A pair made of interstitial H and a N substitutional on O (H<sub>i</sub>–N<sub>O</sub>) in corundum (aluminum oxide) (charge +1, spin 1/2, about C1 symmetry, nucleus: O with 4 Al at 1.86 to 1.99 Å, 2.74 Å from the atom with the most spin) was studied in PBEsol on HSE06 geometries, where its isotropic hyperfine interaction with the oxygen-17 nucleus equals -3.51 MHz, its anisotropic ¹⁷O hyperfine coupling constant b (A∥ = a + 2b) equals -9.18 MHz, its electric quadrupole interaction constant eQV_zz/h of O-17 equals 1.72 MHz and its Voronoi spin population of the atom equals 0.056 electrons.
Within HSE06, P on Si's site next to interstitial H in alpha-quartz SiO2 [P3221] (charge -1, spin 1/2, about C1 symmetry, nucleus: O with 1 Si at 1.59 Å and 1 P at 1.73 Å, 1.73 Å from the atom with the most spin) (remark: this charge is never the stable one) is found to have an isotropic hyperfine interaction with the oxygen-17 nucleus of -35.3 MHz, an anisotropic ¹⁷O hyperfine coupling constant b (A∥ = a + 2b) of -14.8 MHz, an electric quadrupole interaction constant eQV_zz/h of O-17 of -5.45 MHz, a η of 0.73, a Voronoi spin population of the atom of 0.091 electrons and a spin-up minus spin-down s occupation in the atom's PAW sphere of 0.004 electrons.
Within HSE06, Sn on Hf's site next to a vacancy of O in monoclinic HfO2 [P21/c] (charge +1, spin 1/2, on the O site with 3 Hf at a mean 2.08 Å, about C1 symmetry, nucleus: O with 4 Hf at 2.10 to 2.34 Å, 4.15 Å from the atom with the most spin) (remark: this charge is never the stable one) is found to have an isotropic hyperfine interaction with the oxygen-17 nucleus of -7.91 MHz, an anisotropic ¹⁷O hyperfine coupling constant b (A∥ = a + 2b) of -2.20 MHz, an electric quadrupole interaction constant eQV_zz/h of O-17 of -1.12 MHz, a η of 0.38, a Voronoi spin population of the atom of 0.029 electrons and a spin-up minus spin-down s occupation in the atom's PAW sphere of 0.001 electrons.
Within DD-PBE0 on HSE06 geometries, a Si substitutional on Hf (Si<sub>Hf</sub>) in HZO (HfZrO<sub>4</sub>) [Pc] (polar orthorhombic phase, Hf and Zr in alternate (001) planes, charge -1, spin 1/2, about C1 symmetry, nucleus: O with 2 Zr at 2.06 to 2.14 Å and 1 Hf at 2.09 Å, 2.8 Å from the atom with the most spin) is found to have an isotropic hyperfine interaction with the oxygen-17 nucleus of -24.6 MHz, an anisotropic ¹⁷O hyperfine coupling constant b (A∥ = a + 2b) of -3.51 MHz, an electric quadrupole interaction constant eQV_zz/h of O-17 of 1.41 MHz and a Voronoi spin population of the atom of 0.041 electrons.
The Zr self-interstitial (Zr<sub>i</sub>) in monoclinic zirconium dioxide (charge -1, spin 1/2, about C1 symmetry, nucleus: O with 4 Zr at 2.10 to 2.30 Å, 2.21 Å from the atom with the most spin) was studied in HSE06, where its isotropic hyperfine interaction with the oxygen-17 nucleus equals -11.4 MHz, its anisotropic ¹⁷O hyperfine coupling constant b (A∥ = a + 2b) equals -3.70 MHz, its electric quadrupole interaction constant eQV_zz/h of O-17 equals -0.95 MHz, its η equals 0.14, its Voronoi spin population of the atom equals 0.051 electrons and its spin-up minus spin-down s occupation in the atom's PAW sphere equals 0.001 electrons.
An As substitutional on O (As<sub>O</sub>) in zincite (zinc oxide) (charge 0, spin 1/2, about Cs symmetry, nucleus: O with 4 Zn at 1.97 to 1.98 Å, 3.21 Å from the atom with the most spin) was studied in PBEsol on HSE06 geometries, where its isotropic hyperfine interaction with the oxygen-17 nucleus equals -23.7 MHz, its anisotropic ¹⁷O hyperfine coupling constant b (A∥ = a + 2b) equals -10.5 MHz, its electric quadrupole interaction constant eQV_zz/h of O-17 equals -0.91 MHz and its Voronoi spin population of the atom equals 0.070 electrons.